Simulation summary

Task: estimate the r2SCAN+rVV10 result for InSbTe (#166).
Answer: mean atomic volume 34.5 A^3/atom

Task: estimate the r2SCAN+rVV10 result for Ag₂NbO₃ (#148).
Answer: crystal density 6.85 g cm⁻³, energy above the lowest-energy combination of other phases 22 meV atom⁻¹, cohesive energy 5.35 eV per atom and Fermi-level density of states 0.04 per eV per atom